Compound	Functional	Remark	Result
Fe72P12B11W5 glass	DFT (r2SCAN)	a learned potential made the glass	density 7.94 g/cm^3
Si21In11Te68 glass	DFT (r2SCAN)	a learned potential made the glass	static dielectric constant ε_0 14.627